Computed values

[r2SCAN+rVV10//rev-vdW-DF2] scission of surface-bound CHCC into surface-bound CH and C2 on Ru(10-15) (remark: the same calculation in rev-vdW-DF2 missed its lab check): forward barrier E_a,fwd, referenced to the adsorbed reactant = 1.10 eV